Calculated properties

| formula | symmetry | case | theory | calculated band gap [eV] |
|---|---|---|---|---|
| intermetallic Ag6NiRh2Au3 | Cmmm, orthorhombic | - | hybrid DFT (HSE06) | 0.0 |
| 1T-NiLi2O2 | - | (0001) surface plane, film thickness 9.9 Å | HSE12s | 3.4 |
| ZrPdSb (zirconium palladium antimonide) | Pnma, orthorhombic | (001) surface plane, film thickness 15.8 Å | HISS | 0.0 |
| ZrNb2Te6 (zirconium niobium telluride) | C2/m, monoclinic | freestanding sheet, 2 monolayers | HSE06+D3(BJ) | 0.0 |
| intermetallic Sc3CuAl2 | - | film with its surfaces parallel to the (101) planes, approx. thickness: 12 Å, orientation: {310} (parent cubic basis), substitution: Ga for outermost Al | hybrid DFT (HSE06) | 0.0 |
| Hg3CdS2TeSe | Amm2, orthorhombic | - | hybrid DFT (HSE06) | 0.2 |
| Al2BP3 | Imm2, orthorhombic | (100) surface plane, film thickness 3.6 Å | mTASK | 2.9 |
| IrF3 | R-3c | (10-10) surface, 5.7 Å film | hybrid DFT (HSE06) | 1.6 |
| intermetallic Sr2Au | Pnnm, orthorhombic | - | optB88-vdW | 0.0 |
| V4C3 (vanadium carbide) | R-3m, rhombohedral | (11-20) surface plane, film thickness 5.8 Å | DFT (LDA) | 0.0 |
| Pb2CdSeTe2 | Imm2 | (010) surface, 12.4 Å film | r2SCAN+SOC | 0.4 |
| intermetallic Sc2Zr2Ag | I4/mmm, tetragonal | (110) surface plane, film thickness 9.0 Å | DFT-PBEsol | 0.0 |